First-principles data

formula, system, theory, remark, result
hydroxylated α-Al2O3(0001) surface with 15.3 bridging OH groups per nm², "O atom (bonded to O of the surface; accepting 2 H bonds from O) of adsorbed atomic O, adsorbate coverage of 0.73 per nm²", r²SCAN ΔSCF on r²SCAN+rVV10 geometries, "less sure, as electrons probably drifted into a level that the hole pulls down", "E_B(O 1s) (adsorbate-free surface E_vac = 0, calibrated to one experimental line) 535.06 eV; O 1s relative binding energy (substrate line set to zero) 0.82 eV; final-state contribution to the O 1s core-level shift relative to the substrate peak -0.03 eV"
F-terminated amorphous SiO2 (4.1 F nm⁻²), "O atom (in C2H4O; bonded to C, and to Si of the surface) of reacted MeCHO (inserted into a surface Si-O bond), adsorbate coverage of 0.69 per nm²", HSE06 ΔSCF on r²SCAN+rVV10 geometries, "its lab check passed, but had no case like this; one small patch, and a learned potential made the glass; the surface is metastable, as it has a lower form; other products may be lower", "E_B(O 1s) (adsorbate-free surface E_vac = 0, calibrated to one experimental line) 538.46 eV; O 1s relative binding energy (substrate line set to zero) -0.34 eV"
amorphous HfO2 surface at a coverage of 6.7 OH per nm², "surface O atom (bonded to 2 Hf, and to O of the adsorbate; 2.2 Å below the adsorbate-free surface's top heavy atom) beside adsorbed atomic O, adsorbate coverage of 0.84 per nm²", PBEsol ΔSCF on r²SCAN+rVV10 geometries, "its lab check passed, but had no case like this; one small patch, and a learned potential made the glass; a bond of the surface opens; less sure, as electrons probably drifted into a level that the hole pulls down", "E_B(O 1s) (adsorbate-free surface E_vac = 0, calibrated to one experimental line) 536.44 eV; O 1s relative binding energy (substrate line set to zero) 1.93 eV"
"(111)-oriented CoSi2 with a bare surface ending in the atomic planes Si, Co, Si", "O atom (bonded to H and C) of intact adsorbed EtCOOH, adsorbate coverage of 0.91 per nm²", PBEsol ΔSCF on r²SCAN+rVV10 geometries, "its lab check passed, but had no case like this; at best metastable, as a reacted form is lower", oxygen 1s electron binding energy below the Fermi level after calibration against a single experimental peak 533.40 eV
"fluorinated hexagonal La2O3(0001), with 15.0 F per nm²", surface O atom (bonded to 3 La; 2.8 Å below the surface's top heavy atom; one of 2 alike), r²SCAN ΔSCF on r²SCAN+rVV10 geometries, "its lab check passed, but had no case like this; one of several forms of this termination; the surface is metastable, as it has a lower form; a little less sure, as it converged slowly", binding energy E_b of the oxygen 1s level with respect to the vacuum level on a scale anchored to one measured peak 534.06 eV
amorphous InGaZnO4 surface at a coverage of 6.9 OH per nm², "O atom (in Cl3HOTa; bonded to H and Ta) of the adsorbed product of the step O-TaCl4* + H2O → O-TaCl3(OH)* + HCl (earlier: TaCl5 binds at O-H and loses Cl as HCl), adsorbate coverage of 0.86 per nm²", r²SCAN ΔSCF on r²SCAN+rVV10 geometries, "its lab check passed, but had no case like this; one small patch, and a learned potential made the glass; the surface is metastable, as it has a lower form; the product may have lower forms", "E_B(O 1s) (adsorbate-free surface E_vac = 0, calibrated to one experimental line) 536.99 eV; O 1s relative binding energy (substrate line set to zero) 2.44 eV; O 1s initial-state shift vs. the substrate line 1.20 eV; final-state contribution to the O 1s core-level shift relative to the substrate peak 1.24 eV"
"bare Si(100), with buckled dimers (p(2×2))", "O atom (bonded to H and C) of intact adsorbed HCOOH, coverage 0.85 per nm²", HSE06 ΔSCF on r²SCAN+rVV10 geometries, "at best metastable, as a reacted form is lower", "E_B(O 1s) (adsorbate-free surface E_vac = 0, calibrated to one experimental line) 537.06 eV"
Ru(0001)-(2×2) with 0.25 ML of O in hcp sites, "surface O atom (bonded to 2 Ru, and to Si of the adsorbate; 0.5 Å above the adsorbate-free surface's top heavy atom) beside reacted Si2Cl6 (split into Cl4Si2 (on O and Ru) and 2 × Cl (on Ru)), adsorbate coverage of 0.99 per nm²", r²SCAN ΔSCF on r²SCAN+rVV10 geometries, "its lab check passed, but had no case like this; other products may be lower", oxygen 1s electron binding energy below the Fermi level after calibration against a single experimental peak 530.54 eV
TiN(001)/a-HfO2/TiN(001) stack with 5.2 extra O atoms per nm², O atom (bonded to 3 Hf at 2.03 to 2.23 Å; 2.6 Å from the defect's centre; 4.5 Å into the amorphous HfO2 from the electrode's outer plane) at an O vacancy (4.2 Å into the amorphous HfO2 from the electrode's outer plane) in a stack, PBEsol ΔSCF on r²SCAN geometries, "atoms' shifts narrowly missed their lab check; one small model of the interface; the stack has a lower, rebuilt form; includes a wider rearrangement of the stack; atoms move off their sites; the defect has rebonded away from its first site; the oxide's binding energies are probably too high", "O 1s CEBE (zero at E_F, scale calibrated to one measured line) 530.60 eV"